ZnCoO(PO₄) in P1̄ by r²SCAN+U => average volume per atom 10.7 A^3/atom
RbOsH₂Cl₈ in P1̄ by r²SCAN+rVV10 => H quadrupolar coupling constant CQ (absolute value) 0.149 MHz, frequency of the uppermost H NQR line 0.112 MHz